First-principles data

Calculations on intermetallic Ca2MgPd2 (P4/mbm, tetragonal) with r2SCAN meta-GGA yield an absolute value of eQV_zz/h at the magnesium nucleus of 8.23 MHz, a highest-frequency Mg NQR line of 2.47 MHz, an electric field gradient Vzz at Pd of 7.38 ×10²¹ V/m², a Pd-site field-gradient asymmetry parameter of 0.30, an absolute value of eQV_zz/h at the palladium nucleus of 118 MHz and a highest-frequency Pd NQR line of 34.7 MHz.
Calculations on Ca3IrAl3Si2 (calcium iridium aluminum silicide) (P-62m, hexagonal) with r2SCAN meta-GGA yield an absolute value of eQV_zz/h at the aluminum nucleus of 6.49 MHz, a highest-frequency Al NQR line of 1.84 MHz, an electric field gradient Vzz at Si of -4.73 ×10²¹ V/m² and a Si-site field-gradient asymmetry parameter of 0.00.